Calculated properties

When ZnReS4 (P2/m) is calculated with PBEsol, the shortest distance from Re to its first shell of neighbours is 2.327 Å and the longest distance from Re to its first shell of neighbours is 2.362 Å.
When ReMoO6 (P4/mmm) (under biaxial strain of -2% in the (001) plane) is calculated with LDA (remark: doubtful), the shortest distance from Re to its first shell of neighbours is 1.816 Å.